Computed values

Sr$_3$CaAu$_4$Sb$_4$ [Fmm2] by DFT (r2SCAN) => average distance between Ca and its 12 nearest neighbours 3.494 Å